Computed values

Crystal  Functional  Remark  Reaction energy with each species adsorbed separately [eV]
*NH2N → *NH2 + *N over Rh(111)  rev-vdW-DF2  not checked against measurements  -1.07